Simulation summary

| formula | symmetry | theory | Debye temperature (elastic) [K] |
|---|---|---|---|
| lautite (CuAsS) | - | PBEsol | 313.8 |
| CdZn$_4$SeTe$_4$ | Imm2, no. 44 | PBEsol | 216.4 |
| Au2In | I4/mmm | PBEsol | 142.9 |
| PtPd5GeSi2 | Amm2 | PBEsol | 300.3 |
| AuLiCu2 | P4/mmm | PBEsol | 295.2 |
| Ba$_2$Sr$_2$Bi$_2$O | I4/mmm, no. 139 | PBEsol | 192.7 |
| Cu2AuIn | P4/mmm | HISS | 253.3 |
| BeCd$_3$S$_2$Se$_2$ | R3m, no. 160 | PBEsol | 226.6 |